Simulation summary

According to DD-r2SCANH with spin-orbit coupling, double perovskite Ba₂LuNbO₆ has a calculated band gap of 5.3 eV. According to r2SCAN, Zr₃GaO (Cmcm) has a modulus of elasticity in shear of 77 GPa and a Young modulus of 199 GPa. According to diffusion Monte Carlo on cohesion (with LDA's fixed nodes, against r2SCAN), beta-strontium orthosilicate has a cohesive energy correction ΔE_coh from diffusion quantum Monte Carlo of -0.03 eV atom⁻¹. At the diffusion Monte Carlo on cohesion (with LDA's fixed nodes, against r2SCAN) level, X2-scandium oxyorthosilicate shows a cohesive energy correction ΔE_coh from diffusion quantum Monte Carlo of -0.05 eV atom⁻¹. At the r2SCAN level, YFe₄Al₈ (I4/mmm) shows a modulus of elasticity in shear of 89 GPa and a Young modulus of 213 GPa. According to r2SCAN, CsCuO₂ (Cmcm) has a calculated band gap of 1.4 eV. According to r2SCAN, the Hf₂Zn(100) surface (I4/mmm) has a surface formation energy of 2.1 J m⁻². According to r2SCAN, magnesium orthovanadate (Cmce) has a ρ_calc of 3.53 g/cc, a signed distance to the hull of all other phases (positive above) of -27 meV/atom and a crystal binding energy relative to isolated atoms of 5.69 eV atom⁻¹. When Mg3V2O8 (Cmce) is measured, the density is 3.473 g/cm³ (orthorhombic, calculated from unit cell, X-ray).